First-principles data

Compound, Case, Theory, Remark, "E_B(Pt 4f7/2) (E_F = 0, calibrated to one experimental line) [eV]", Platinum 4f7/2 core-electron binding energy shift (ΔCEBE) from the same level in the substrate [eV], Initial-state part of BE(Pt 4f7/2) − BE(substrate Pt 4f7/2) [eV], Final-state contribution to the Pt 4f7/2 core-level shift relative to the substrate peak [eV]
adsorbate-free Pt (111) facet, "surface Pt atom (bonded to 9 Pt, and to N and Ti of the adsorbate; 0.2 Å above the adsorbate-free surface's top heavy atom; one of 2 alike) beside the adsorbed product of the step Ti(NMe2)4 → Ti(NMe2)3* + NMe2*, at a coverage of 0.94/nm²", r2SCAN ΔSCF on r2SCAN+rVV10 geometries, "its lab check passed, but had no case like this; the program warned about the relaxation's electronic state; the product may have lower forms", 71.43, 0.37, 0.25, 0.12